DFT results

Q: What does r²SCAN molecular dynamics give for one impact of a neutral 25 eV Ar atom on reconstructed variant of F-bearing amorphous Al$_{2}$O$_{3}$ (along the surface normal, aimed 0.1 Å off the outermost atom (F), line of flight 0.07 Å from F located 1.3 Å above the top and 0.98 Å from Al at the top, substrate at 0 K) (remark: not checked against measurements; one trajectory, not a mean; a learned potential made the glass)?
A: The kinetic energy of the reflected Ar is 1.26 eV, the share of its energy that the reflected Ar keeps is 5.0 %, the exit angle of the reflected Ar (from the normal) is 20 degrees and the scattering angle of the reflected Ar (from its incident direction) is 160 degrees.

Q: What does r²SCAN molecular dynamics give for one impact of a neutral 25 eV Ar atom on Si(100)-(2×1), with one OH and one H on each dimer, and every OH on the same side of the row, after 3.4 exchanges per nm² of OH for Cl (incident along the normal, on a line that passes 1.39 Å from Cl 1.9 Å above the top and 1.74 Å from Si 0.1 Å below the top, slab at 0 K) (remark: not checked against measurements; one trajectory, not a mean)?
A: The kinetic energy of the reflected Ar is 1.67 eV, the share of its energy that the reflected Ar keeps is 6.7 %, the exit angle of the reflected Ar (from the normal) is 40 degrees and the scattering angle of the reflected Ar (from its incident direction) is 140 degrees.

Q: What does r²SCAN molecular dynamics give for one impact of a neutral 50 eV Ar atom on uncovered (-111) face of HfO$_{2}$ in the monoclinic phase (incident at 75° from the normal, on a line that passes 0.52 Å from O at the top and 1.84 Å from Hf 0.9 Å below the top, slab at 0 K) (remark: not checked against measurements; one trajectory, not a mean)?
A: The kinetic energy of the reflected Ar is 21.63 eV, the share of its energy that the reflected Ar keeps is 43.3 %, the exit angle of the reflected Ar (from the normal) is 62 degrees and the scattering angle of the reflected Ar (from its incident direction) is 43 degrees.

Task: estimate the RPBE molecular dynamics result for one impact of a neutral 35 eV Ar atom on bare amorphous InGaZnO4 (incident along the normal, aimed at a point 0.1 Å from the middle of the widest gap between the top atoms, on a line that passes 1.13 Å from O 1.8 Å below the top and 1.83 Å from Zn 2.4 Å below the top, slab at 0 K) (remark: not checked against measurements; one trajectory, not a mean; a learned potential made the glass).
Answer: kinetic energy of the reflected Ar 1.97 eV and share of its energy that the reflected Ar keeps 5.6 %

Task: estimate the RPBE molecular dynamics result for one impact of a neutral 50 eV Ar atom on WS$_{2}$ (monolayer) (perpendicular impact 0.1 Å from the topmost atom (S), trajectory 0.10 Å from S at the top and 1.73 Å from W at −1.6 Å relative to the top, substrate T = 0 K) (remark: not checked against measurements; one trajectory, not a mean).
Answer: kinetic energy of the reflected Ar 1.31 eV and share of its energy that the reflected Ar keeps 2.6 %

Q: What does r²SCAN molecular dynamics give for one impact of a neutral 25 eV Ar atom on bare Ge(100), with buckled dimers (p(2×2)) (incident along the normal, aimed at a point 0.1 Å from the highest Ge atom, on a line that passes 0.10 Å from Ge at the top and 1.87 Å from Ge 1.6 Å below the top, slab at 0 K) (remark: not checked against measurements; the slab is thin for this impact; one trajectory, not a mean)?
A: The kinetic energy of the reflected Ar is 1.89 eV, the share of its energy that the reflected Ar keeps is 7.6 %, the exit angle of the reflected Ar (from the normal) is 19 degrees and the scattering angle of the reflected Ar (from its incident direction) is 161 degrees.